DFT results

| Crystal | Case | Theory | Remark | Result |
|---|---|---|---|---|
| gaseous AlMe2(CH2SiMe3) | name: dimethyl(trimethylsilylmethyl)aluminium | binary-encounter-Bethe (BEB) theory on Hartree-Fock orbitals with an ωB97M-V threshold | not checked against measurements | peak total electron-impact ionization cross section 23.6 Å²; electron energy at the peak of the ionization cross section 70 eV |
| gaseous SbO2(OH) | name: hydroxodioxoantimony | binary-encounter-Bethe (BEB) theory on Hartree-Fock orbitals with an ωB97M-V threshold | not checked against measurements | peak total electron-impact ionization cross section 7.68 Å²; electron energy at the peak of the ionization cross section 90 eV |
| gaseous C6H5Cl | name: chlorobenzene | binary-encounter-Bethe (BEB) theory on Hartree-Fock orbitals with an ωB97M-V threshold | - | peak total electron-impact ionization cross section 15.1 Å² |
| gaseous FeCp | name: (cyclopentadienyl)iron | binary-encounter-Bethe (BEB) theory on Hartree-Fock orbitals with an ωB97M-V threshold | not checked against measurements; Hartree-Fock's electronic state may differ from DFT's; a ground state's spin is unsure | peak total electron-impact ionization cross section 14.3 Å²; electron energy at the peak of the ionization cross section 71 eV |
| gaseous CoF | name: cobalt monofluoride | binary-encounter-Bethe (BEB) theory on Hartree-Fock orbitals with an ωB97M-V threshold | not checked against measurements; Hartree-Fock's electronic state may differ from DFT's; a ground state's spin is unsure; spin-contaminated | peak total electron-impact ionization cross section 4.18 Å²; electron energy at the peak of the ionization cross section 100 eV |
| gaseous Zn(allyl)2 | name: bis(allyl)zinc | binary-encounter-Bethe (BEB) theory on Hartree-Fock orbitals with an ωB97M-V threshold | not checked against measurements | peak total electron-impact ionization cross section 17.8 Å²; electron energy at the peak of the ionization cross section 74 eV |
| gaseous SiF3(OSiH3) | name: trifluoro(siloxy)silane | binary-encounter-Bethe (BEB) theory on Hartree-Fock orbitals with an ωB97M-V threshold | not checked against measurements | peak total electron-impact ionization cross section 9.51 Å²; electron energy at the peak of the ionization cross section 97 eV |
| gaseous InF(OH) | name: fluoro(hydroxo)indium | binary-encounter-Bethe (BEB) theory on Hartree-Fock orbitals with an ωB97M-V threshold | not checked against measurements | peak total electron-impact ionization cross section 6.47 Å²; electron energy at the peak of the ionization cross section 102 eV |
| gaseous SiEtCl | name: chloro(ethyl)silicon | binary-encounter-Bethe (BEB) theory on Hartree-Fock orbitals with an ωB97M-V threshold | not checked against measurements | peak total electron-impact ionization cross section 12.1 Å²; electron energy at the peak of the ionization cross section 67 eV |
| gaseous Cr(CO)2 | name: dicarbonylchromium | binary-encounter-Bethe (BEB) theory on Hartree-Fock orbitals with an ωB97M-V threshold | not checked against measurements; Hartree-Fock's electronic state may differ from DFT's; spin-contaminated | peak total electron-impact ionization cross section 9.38 Å²; electron energy at the peak of the ionization cross section 90 eV |
| gaseous SnMe2(CF3) | name: dimethyl(trifluoromethyl)tin | binary-encounter-Bethe (BEB) theory on Hartree-Fock orbitals with an ωB97M-V threshold | not checked against measurements | peak total electron-impact ionization cross section 13.4 Å²; electron energy at the peak of the ionization cross section 84 eV |
| gaseous (SiMeCl2)2 | name: 1,1,2,2-tetrachloro-1,2-dimethyldisilane | binary-encounter-Bethe (BEB) theory on Hartree-Fock orbitals with an ωB97M-V threshold | - | peak total electron-impact ionization cross section 22.8 Å² |
| gaseous TaHF | name: fluorohydridotantalum | binary-encounter-Bethe (BEB) theory on Hartree-Fock orbitals with an ωB97M-V threshold | not checked against measurements; Hartree-Fock's electronic state may differ from DFT's; a ground state's spin is unsure | peak total electron-impact ionization cross section 6.66 Å²; electron energy at the peak of the ionization cross section 70 eV |
| gaseous TaF5(CO) | name: carbonylpentafluorotantalum | binary-encounter-Bethe (BEB) theory on Hartree-Fock orbitals with an ωB97M-V threshold | not checked against measurements; its ionization threshold is unsure; Hartree-Fock's electronic state may differ from DFT's | peak total electron-impact ionization cross section 10.1 Å²; electron energy at the peak of the ionization cross section 122 eV |
| gaseous BI2 | name: boron diiodide | binary-encounter-Bethe (BEB) theory on Hartree-Fock orbitals with an ωB97M-V threshold | not checked against measurements | peak total electron-impact ionization cross section 12.3 Å²; electron energy at the peak of the ionization cross section 54 eV |
| gaseous SiH2(OMe)2 | name: dimethoxysilane | binary-encounter-Bethe (BEB) theory on Hartree-Fock orbitals with an ωB97M-V threshold | not checked against measurements | peak total electron-impact ionization cross section 11.7 Å²; electron energy at the peak of the ionization cross section 82 eV |
| gaseous HNMe2 | name: dimethylamine | binary-encounter-Bethe (BEB) theory on Hartree-Fock orbitals with an ωB97M-V threshold | - | peak total electron-impact ionization cross section 8.25 Å² |
| gaseous Ge(NH2)2 | name: diamidogermanium | binary-encounter-Bethe (BEB) theory on Hartree-Fock orbitals with an ωB97M-V threshold | not checked against measurements; its ionization threshold is unsure | peak total electron-impact ionization cross section 8.67 Å²; electron energy at the peak of the ionization cross section 69 eV |
| gaseous HfOF2 | name: difluorooxohafnium | binary-encounter-Bethe (BEB) theory on Hartree-Fock orbitals with an ωB97M-V threshold | not checked against measurements; Hartree-Fock's electronic state may differ from DFT's | peak total electron-impact ionization cross section 7.32 Å²; electron energy at the peak of the ionization cross section 102 eV |
| gaseous GaMe | name: methylgallium | binary-encounter-Bethe (BEB) theory on Hartree-Fock orbitals with an ωB97M-V threshold | not checked against measurements | peak total electron-impact ionization cross section 6.77 Å²; electron energy at the peak of the ionization cross section 65 eV |
| gaseous Sr(C5Me5) | name: (pentamethylcyclopentadienyl)strontium | binary-encounter-Bethe (BEB) theory on Hartree-Fock orbitals with an ωB97M-V threshold | not checked against measurements | peak total electron-impact ionization cross section 29.4 Å²; electron energy at the peak of the ionization cross section 64 eV |
| gaseous AlMe2(OtBu) | name: (tert-butoxo)dimethylaluminium | binary-encounter-Bethe (BEB) theory on Hartree-Fock orbitals with an ωB97M-V threshold | not checked against measurements | peak total electron-impact ionization cross section 20.6 Å²; electron energy at the peak of the ionization cross section 76 eV |
| gaseous Ru(dmbd)(CO) | name: carbonyl(2,3-dimethylbutadiene)ruthenium | binary-encounter-Bethe (BEB) theory on Hartree-Fock orbitals with an ωB97M-V threshold | not checked against measurements; Hartree-Fock's electronic state may differ from DFT's | peak total electron-impact ionization cross section 23.3 Å²; electron energy at the peak of the ionization cross section 76 eV |
| gaseous Al(SH) | name: (sulfanyl)aluminium | binary-encounter-Bethe (BEB) theory on Hartree-Fock orbitals with an ωB97M-V threshold | not checked against measurements | peak total electron-impact ionization cross section 8.08 Å²; electron energy at the peak of the ionization cross section 51 eV |